GGA-PBEsol run on 6H-SiC in P63mc, P substituting for C (site 1 of 3), 1 in 24 finished: lattice constant a = 3.108 Å, lattice constant c = 15.26 Å, mean distance from the doped site to its 4 nearest neighbours = 2.152 Å, change in volume per atom = 2.396 %
GGA-PBEsol run on HfS2, sheet finished: lattice constant a = 3.590 Å, mean distance to the nearest neighbour = 2.527 Å, height between the outermost atoms = 2.890 Å, mean distance from S to its 3 nearest neighbours = 2.527 Å
GGA-PBEsol run on Ta3TiC4 in P4/mmm finished: lattice constant a = 3.122 Å, lattice constant c = 8.813 Å
GGA-PBEsol run on Zn2SSe in Cm finished: lattice constant a = 14.39 Å, lattice constant b = 3.878 Å, lattice constant c = 9.256 Å